GaSCl (Amm2) (-0.75% biaxial strain in the (001) plane) was studied in SCAN+rVV10, where its electron effective mass m* equals 0.31 mₑ.

Within HSEsol, C₁₈H₄I₄N₄S₄ (P1̄) (under 2 GPa) is found to have a calculated minimum direct band gap of 2.030 eV and a directionally averaged hole effective mass (harmonic mean) of 2.295 mₑ.